First-principles data

CuFeO2 (copper(I) ferrite) (space group P41212), transition: Néel by HSE06 fit to orders → mean-field Néel temperature by the fit to orders in HSE06 893 K, Curie-Weiss temperature by the fit to orders in HSE06 -916 K, magnon bandwidth by the fit to orders in HSE06 94 meV, magnon speed by the fit to orders in HSE06 27.1 km/s
MnNH·NH3 (space group P21/c), transition: Néel by HSE06 fit to orders → mean-field Néel temperature by the fit to orders in HSE06 2694 K, Curie-Weiss temperature by the fit to orders in HSE06 -3778 K, magnon bandwidth by the fit to orders in HSE06 277 meV, magnon speed by the fit to orders in HSE06 77.2 km/s